{"compound": "Ba2PbGe2O7", "space_group": "P-1", "system": "(01-1) surface", "method": "r2SCAN+rVV10", "remark": "perhaps lowered by a distortion", "surface energy [J/m²]": 0.55}
{"compound": "TiAl2Si", "space_group": "I4/mmm, No. 139", "method": "r2SCAN", "mean surface energy of the equilibrium shape [J/m²]": 1.34, "flatness of the equilibrium shape": 1, "elongation of the equilibrium shape": 1.07, "sphericity of the equilibrium shape": 0.91, "formation energy of a 5 nm particle [eV per atom]": -0.245}
{"compound": "TiCu4In5", "space_group": "Cmmm", "method": "r2SCAN", "magnetic moment [μB per atom]": 0.00}
{"compound": "NaTeOF5", "space_group": "P1", "method": "HSE06", "calculated band gap [eV]": 4.83}
{"compound": "HgNbO3(310) surface", "space_group": "Pm-3m, No. 221", "method": "r2SCAN", "remark": "perhaps lowered by a distortion", "surface energy [J/m²]": 0.27}
{"compound": "YMnGe", "space_group": "Pnma, No. 62", "method": "r2SCAN", "largest atomic moment [μB]": 3.84, "magnetisation [T]": 0.00, "size of the spin polarisation at Fermi level [%]": 0.00, "lead of parallel spins over the best other order [meV per magnetic atom]": -75}
{"compound": "AcSb", "space_group": "Fm-3m, No. 225", "method": "r2SCAN+rVV10", "shear modulus [GPa]": 33, "Young's modulus [GPa]": 82}
{"compound": "K8FeSb7S16", "space_group": "C2, No. 5", "method": "HSE06", "calculated band gap [eV]": 1.85}
{"compound": "RuIr2Sn7(211) surface", "space_group": "I4/mmm, No. 139", "method": "r2SCAN", "work function [eV]": 4.33}
{"compound": "Mg11Ga18S36", "space_group": "P1, No. 1", "method": "r2SCAN", "shear modulus [GPa]": 20, "Young's modulus [GPa]": 49}
{"compound": "Ba2La3Ti3NbO15", "space_group": "P3c1, No. 158", "method": "HSE06", "volume [Å³ per atom]": 13.2}
{"compound": "Cu6SbAsS8", "space_group": "P-42m, No. 111", "method": "r2SCAN", "shear modulus [GPa]": 32, "Young's modulus [GPa]": 86}
{"compound": "Zn16S17", "space_group": "C2, No. 5", "system": "H interstitial (H_i)", "method": "r2SCAN, against HSE06's band edges", "defect's donor level, below the conduction-band bottom [eV]": 0.93, "defect's acceptor level, above the valence-band top [eV]": 1.88, "defect's deepest level, from the nearer band edge [eV]": 0.93, "formation energy of interstitial H⁺ at the valence-band top [eV]": 0.00}
{"compound": "LiSiB(110) surface", "space_group": "F-43m, No. 216", "method": "r2SCAN", "work function [eV]": 3.59}
{"compound": "Ac3Cu4Si4", "space_group": "P-4m2, No. 115", "method": "r2SCAN", "density [g/cm³]": 7.57, "energy above competing phases [meV/atom]": 7, "cohesive energy [eV/atom]": 4.63, "states at Fermi level [per eV per atom]": 0.38}
{"compound": "KNi3SbO6", "space_group": "C2/m", "method": "r2SCAN+U", "shear modulus [GPa]": 57, "Young's modulus [GPa]": 147}